Calculated properties

an isolated slab with 4 metal-atom layers built from bulk non-polar Pbcn HfO₂ in the (110) orientation (planes indexed using lattice constants 4.9, 5.7, 5.2 Å, after adsorption of 3 H₂O on each face of the 39 Å² cell) was studied in r²SCAN+rVV10 (remark: not checked against measurements), where its average net Bader charge of surface H₂O not coordinated to any cation equals 0.00 e. An aluminum-on-gallium substitution paired with a hydrogen interstitial in GaInO₄Zn (space group P2/m) (Ga and Zn ordered in rows, charge +1, C1 but nearly Cs symmetry, local vibrational mode: the 2nd highest of 4, a bend or wag of H across its bond to O) was studied in DFT-r2SCAN, where its change in harmonic vibrational frequency on ¹⁸O labelling of one ¹⁶O lying 0.97 Å from the H of the defect equals -2.7 1/cm. Within harmonic transition-state theory on r²SCAN+rVV10//rev-vdW-DF2, the reaction Ti(N(CH3)2)2(NH3)Cl2* → Ti(N(CH3)2)2(HCl)(NH2)Cl* on N/Ti-terminated TiN(100) (remark: the same calculation in rev-vdW-DF2 missed its lab check on barriers; probably too high; no saddle, and the path may rise further) is found to have a decadic logarithm of the forward rate coefficient in s⁻¹ at 200 °C of -17.2, a decadic logarithm of the forward rate coefficient in s⁻¹ at 300 °C of -11.6, a decadic logarithm of the forward rate coefficient in s⁻¹ at 400 °C of -7.7 and a log₁₀ of the backward rate constant kb (s⁻¹) at 300 °C of 0.3. Within r²SCAN on r²SCAN+rVV10 geometries, a surface O atom (bonded to Si, and to Zn of the adsorbate; 0.2 Å below the adsorbate-free surface's top heavy atom) beside the adsorbed product of the step Zn-O-H* + Hf(NMe2)4 → Zn-O-Hf(NMe2)3* + HNMe2 (earlier: ZnMe2 binds at O-H and loses Me as CH4, then H2O replaces the grafted group's Me with OH, releasing CH4) on hydroxylated α-cristobalite SiO₂(101) (single silanols, 4.9 OH/nm²) (coverage 0.61 × 10¹⁴ cm⁻²) (remark: the product may have lower forms) is found to have a Bader effective charge of oxygen in the ground state of -1.48 e and a QTAIM charge of O in the presence of the core hole, including the hole's charge of -0.83 e. the α-Al₂O₃(0001)-supported Al_2 cluster (bare support) (prior to any reaction with the substrate) was studied in rev-vdW-DF2 (remark: the same calculation in r2SCAN+rVV10 missed its lab check), where its energy of the heaped or upright form less the flat-lying form equals -0.12 eV. the gas-phase silylation Ru(EtCp)(dmpd) + SiH4 → Ru(EtCp)(SiH3) + Hdmpd (Hdmpd: 2,4-dimethyl-1,3-pentadiene, dmpd: 2,4-dimethylpentadienyl) was studied in PW6B95-D3(BJ)//ωB97X-D3(BJ) (remark: not checked against measurements; the saddle lies below the separated products), where its activation enthalpy at 298 K relative to the separated reactants on the singlet surface equals 30.7 kJ/mol. Within ωB97M-V/SMD//B3LYP-D4, the aqueous GeCl₂(OH)-OGeH₃ + HF reaction (Ge–O cleavage, GeO₂ cluster model) (3 added explicit waters, c(etchant) = 1 mol/L, along the associative path) (remark: this method missed its lab check; the vibrations don't confirm a saddle) is found to have an electronic energy of the third transition state (Ge–O bond breaking) with respect to the separated reactants of -17.6 kJ/mol. Within r²SCAN-D4//ωB97X-D3(BJ), the gas-phase dissociative electron attachment e⁻ + Si(OMe)2(OtBu) → Si(OMe)2 + OtBu⁻ (remark: not checked against measurements) is found to have a thermochemical onset at 0 K of 1.28 eV. Within transition-state theory on HSE06-D3(BJ)//r²SCAN+rVV10, MoO2Cl2 adsorbed on a full inhibitor layer of (dimethylamino)trimethylsilane (bound by SiMe3(NMe2) + H* → SiC3H9* + C2H7N; 3.4 per nm²) on Si(100)-(2×1) surface with one OH and one H per dimer and all OH groups aligned on one side of the row (in-plane cell area 1.18 nm², pressure of the gas 10 Pa) (remark: not checked against measurements; with estimated vibrations) is found to have a lg θeq for molecular adsorption at 400 °C, with no reactions considered of -10.3. the aqueous cleavage of the Si-O bond of Si(OSiH3)F2-OSiH3 (a cluster model of SiO2) by F⁻ with NH4⁺ (3 further explicit waters, etchant at 1 mol/L, its parts already together, associative path) was studied in B3LYP-D4/C-PCM (remark: this method missed its lab check), where its free-energy increase ΔG at 25 °C between the two states identified by ωB97M-V as setting the barrier equals 50.6 kJ/mol. Within transition-state theory on RPBE, a lone molybdenum atom on ruthenium (0001) carrying 25% of a monolayer of carbon (remark: not checked against measurements; the added element's arrangement is assumed; the prefactor is assumed, and may be tenfold off) is found to have a per-path rate constant for hopping in the lowest-barrier direction at 25 °C of 7700 s⁻¹, a per-path rate constant for hopping in the lowest-barrier direction at 100 °C of 590000 s⁻¹, a per-path rate constant for hopping in the lowest-barrier direction at 250 °C of 9.1e+07 s⁻¹ and a per-path rate constant for hopping in the lowest-barrier direction at 400 °C of 1.6e+09 s⁻¹. near-surface N out-diffusion in Mo(111) (1.9 N atoms/nm², from the lowest-energy site at a depth of 2.15–4.3 Å to the lowest-energy site within 2.15 Å below the surface) was studied in RPBE on rescaled rev-vdW-DF2 geometries, where its Ea (overall, without ZPE) equals 1.10 eV. Within ωB97M-V//ωB97X-D3(BJ), the dissociation of Mo(C₆H₆)(CO)₂⁺ into Mo(C₆H₆)(CO) and CO⁺ in the gas phase (remark: not checked against measurements) is found to have a fragmentation energy at 0 K of 9.45 eV. Within r²SCAN-D4//ωB97X-D3(BJ), the gas-phase dissociative electron attachment e⁻ + iPr-fmd → (CH3)2CHNCHNC(CH3)2 + H⁻ (parent molecule: the neutral radical of the N,N'-diisopropylformamidinato ligand) (remark: not checked against measurements) is found to have a thermochemical onset at 0 K of 0.89 eV. Within B2GP-PLYP-D3(BJ)//ωB97X-D3(BJ), the gas-phase dissociation Ti(CF3)(OMe)3 → Ti(OMe)3 + CF3 (remark: not checked against measurements) is found to have a D_0 of 2.70 eV. the gas-phase reaction WOCl4(py) → WOCl4 + pyridine (py: pyridine) was studied in a collision-limit estimate on ωB97M(2)//PBE0-D3(BJ) (remark: not checked against measurements), where its upper-limit estimate of log10(k∞ / s⁻¹) at T = 200 °C equals 7.0, its upper-limit estimate of log10(k∞ / s⁻¹) at T = 300 °C equals 9.0 and its upper-limit estimate of log10(k∞ / s⁻¹) at T = 400 °C equals 10.5.